DFT results

HSE06@PBE gives cubic ordered Mg0.5Cd0.5Ga2O4 (F-43m, cubic) (+2% strain applied along the [110] axis) a calculated lowest direct band-gap energy E_dir of 3.776 eV.